DFT results

AgCu2Sc2 (No. 139), (110) surface by r2SCAN -> E_surf 1.3 J/m^2
CO2TeF6 (No. 148), (02-21) surface by r²SCAN+rVV10 -> E_surf 0.1 J/m^2
cooperite (PtS), (102) surface by r²SCAN+rVV10 (remark: may be polar) -> E_surf 1.4 J/m^2
Ga3PtTe (No. 166), (0001) surface by r²SCAN+D4 -> E_surf 0.1 J/m^2
AgBiF4 (P4/mmm), (101) surface by r2SCAN -> E_surf 0.3 J/m^2
Zr3PS4 (C2/m), (100) surface by r2SCAN -> E_surf 0.3 J/m^2
GeSi2C3 (No. 36), (010) surface by r2SCAN -> E_surf 2.4 J/m^2
Pd5B2 (No. 164), (01-11) surface by r2SCAN -> E_surf 1.3 J/m^2
AlCdAgTe3 (No. 8), (010) surface by r²SCAN+rVV10 -> E_surf 0.4 J/m^2
RuMn2V5 (No. 123), (113) surface by r2SCAN -> E_surf 2.8 J/m^2
PtPdSe2 (No. 84), (100) surface by r²SCAN+rVV10 -> E_surf 1.0 J/m^2
Be2CaAs2 (No. 62), (201) surface by r²SCAN+rVV10 (remark: may be polar) -> E_surf 0.9 J/m^2
Al6Na8HSi6O26F (No. 1), (11-1) surface by r2SCAN (remark: may be polar) -> E_surf 1.1 J/m^2
AlMn2BiPbO8 (No. 8), (010) surface by r²SCAN+rVV10 -> E_surf 1.4 J/m^2
LaNiZn (P-62m), (21-30) surface, no spin by r2SCAN -> E_surf 1.1 J/m^2
chalcopyrite BeSiSb2 (No. 122), (001) surface by r²SCAN+rVV10 -> E_surf 1.1 J/m^2
Ga9Pt2Tm3 (No. 71), (130) surface by r2SCAN -> E_surf 1.2 J/m^2
Na2MgSiTe4 (I-4), (301) surface by r²SCAN+rVV10 (remark: perhaps lowered by a distortion) -> E_surf 0.4 J/m^2
Y4Sb3O (No. 12), (201) surface by r2SCAN (remark: perhaps lowered by a distortion) -> E_surf 0.3 J/m^2
PtNiMg2 (No. 225), (221) surface by r2SCAN -> E_surf 1.6 J/m^2
CsCl-type IrSc, (110) surface by r2SCAN -> E_surf 2.1 J/m^2
BiB2AsO6 (No. 198), (100) surface by r2SCAN -> E_surf 0.5 J/m^2
Al2Te3 (I-42d), (001) surface by r2SCAN -> E_surf 0.1 J/m^2
Zr5ZnCe2N10 (No. 8), (010) surface by r2SCAN -> E_surf 2.0 J/m^2